compound & space group & case & functional & remark & result \\
\hline
cubic intermetallic Mo$_{3}$Al & Pm$\bar{3}$n & substitutional O (O_Mo) in the off-centre configuration & PBEsol + defect scattering theory & not checked against measurements; another form has nearly the same energy & specific residual resistivity (dilute limit) 48.1 μΩ cm per at.% \\
cubic trimolybdenum silicide & Pm$\bar{3}$n & point defect Co$_\text{Mo}$ & PBEsol + defect scattering theory & not checked against measurements; it's magnetic in only some functionals & specific residual resistivity (dilute limit) 19.3 μΩ cm per at.% \\
Pt2Al3 & P-3m1 & Al vacancy, the 1a Al site & RPBE + defect scattering theory & not checked against measurements; spin-orbit coupling would change it & Tr(Δρ$_{0}$)/(3c) (c → 0) 15.9 μΩ cm per at.% \\
W & Im-3m & Sb on W's site & LAK + defect scattering theory & spin-orbit coupling would change it & specific residual resistivity (dilute limit) 10.2 μΩ cm per at.% \\